RaAg2SnTe4 (I222); hybrid DFT (HSE06); computed band gap 0.24 eV